DFT results

At the GGA-PBEsol level, corundum-type V2O3 in R-3c (+2% uniaxial strain along [11-20]) shows a net spin moment of 0.44 μ_B/atom.

According to GGA-PBEsol, the Pt-Pd compound Pt₇Pd in Fm-3m has a Voigt-Reuss-Hill Poisson ratio ν_VRH of 0.383, a speed of sound (longitudinal, polycrystalline) of 4.284 km s⁻¹, a S-wave velocity of the polycrystalline material of 1.867 km s⁻¹ and a Debye temperature (elastic) of 254.8 K.

According to r²SCAN, Nb2WCo4Ag in Pmmm (-3% uniaxial strain along [100]) has a longest center-to-vertex distance in the Co coordination polyhedron of 2.807 Å and a strain averaged over the two transverse directions of 1.252 %.

According to r²SCAN, Cu4Zn2SiGeS8 in Amm2 has a lattice parameter along the a axis of 7.429 Å, a unit-cell edge length b of 7.426 Å, a lattice parameter c of 10.55 Å, a density of 4.233 g cm⁻³ and an average nearest-neighbour interatomic distance of 2.235 Å.

At the evGW@r2SCAN level, C₁₁H₁₇NO₃ in P1 shows a theoretical direct band gap of 8.584 eV.

At the LAK level, the Ba-Cu-Zn compound BaCuZn₃ in Pm-3m (constrained to the BaPtZn₃ lattice) shows a near-Fermi-level density of states (DOS, window half-width ≈ 0.2 eV) of 0.566 states/eV per atom.

According to PET-OMat-S (machine-learned potential), the rhodium aluminum indium oxide Rh₂AlInO₈ in P-1 has a Hill-averaged shear modulus G_H of 82.75 GPa, a polycrystalline Young's modulus (Hill) of 216.3 GPa, a Voigt-Reuss-Hill Poisson ratio ν_VRH of 0.307, a speed of sound (longitudinal, polycrystalline) of 7.039 km s⁻¹, a S-wave velocity of the polycrystalline material of 3.713 km s⁻¹ and a Debye temperature (elastic) of 556.3 K.

At the PET-OMat-S (machine-learned potential) level, the Fe-Rh-Ni compound FeRh₅Ni₂ in I4/mmm shows a lowest zone-centre optic mode frequency (negative when imaginary) of 122.2 cm^-1.

At the rev-vdW-DF2 level, Fe₄STe₃ in P4mm ((001) plane strained biaxially by +1.5%) shows a strain perpendicular to the (001) plane of -1.077 %.

At the rev-vdW-DF2 level, the Sc-Zr-Ag compound Sc₄ZrAg₅ in P4/mmm (remark: doubtful: it includes the strain energy of another functional's geometry) shows an E_form of -0.24 eV atom⁻¹.

At the HSE level, the zinc aluminum boride ZnAl₂B₆ in P6/mmm shows a near-Fermi-level density of states (DOS, window half-width ≈ 0.2 eV) of 0.081 states/eV per atom.

At the PET-OMat-S (machine-learned potential) level, Rb₄Te₃Se in Pm shows a volume per atom of 40.6 Å³ per atom.

According to PBEsol+DMFT, the lanthanum iron silicide LaFeSi in P4/nmm has a theoretical E_g of 0.00 eV.

According to HSEsol, a two-dimensional (2D) nanosheet of ScGeBiTe₄ (biaxial in-plane strain ε = +3%) has a theoretical direct band gap of 1.093 eV.

At the SOGGA level, the Co-Cu-Al compound Co₂Cu₅Al in R-3m (+1.5% [0001] uniaxial strain) shows a net spin moment of 0.39 μ_B/atom.

According to GGA-PBEsol, ThBi in Pm-3m has a near-Fermi-level density of states (DOS, window half-width ≈ 0.4 eV) of 0.982 states/eV per atom and a relative energy vs. R-3m ordering of -304.5 meV atom⁻¹.